Calculated properties

## tantalum ruthenium silicide (TaRuSi) (space group Pnma, #62)
PET-MAD-S 1.6 (machine-learned potential) results
incompressibility: 212 GPa

## Zr₁₅TaAu₄C₈As₄ (space group P3m1, #156)
WC results
density of states within about 0.4 eV of the Fermi energy: 0.540 states/eV per atom

## TaV₂ Laves phase (space group Fd-3m, #227), substitutional manganese impurity at the tantalum site, 1 in 8
optPBE-vdW results
density of states within about 0.4 eV of the Fermi energy: 1.262 states/eV per atom
total magnetization of the cell: 0.076 μB
maximum local spin moment: 1.856 μB

## Pd-Ag-Ga compound Pd₄Ag₃Ga (space group I4/mmm, #139), (100) surface, 4.2 Å film
PBEsol results
surface formation energy: 1.36 J/m^2

## Ni-Cu compound Ni₃Cu (space group Imm2, #44), (100) surface, 7.4 Å film
mTASK results
E_vac − E_F: 3.62 eV

## Rh-Co-Al compound RhCo₂Al₄ (space group R-3m, #166)
vdW-DF results
density of states within about 0.2 eV of the Fermi energy: 0.606 states/eV per atom

## Ba5Sr2 (space group R-3m)
r²SCAN results
atomic volume: 62.2 Å³/atom

## barium strontium aluminum oxide (BaSrAl₄O₈) (space group P1, #1)
GAM results
remark: doubtful: the cell and its end members may not have kept one structure
excess enthalpy over a mechanical mixture of C2 SrAl₂O₄ and C2 BaAl₂O₄: 4.113 meV/atom

## Zr₆SiSb₂(10-10) slab (space group P-62m, #189), 6.5 Å film
optPBE-vdW results
E_vac − E_F: 3.88 eV

## Bi2Te3-type In₂Te₃, substitutional antimony impurity at the tellurium site (6-fold site), 1 in 21
LDA results
remark: doubtful: it includes the strain energy of another functional's geometry
substitutional energy: 0.68 eV

## Mo8Ru (space group I4/mmm)
PET-OMAD-S (machine-learned potential) results
lowest optical phonon frequency at Γ (imaginary shown as negative): 122.7 cm^-1

## scandium titanium zinc nitride (Sc₂TiZnN) (space group P4/mmm, #123), neutral titanium antisite on the zinc site, 30-atom cell, from the pure elements
r²SCAN results
ΔE_f: 2.04 eV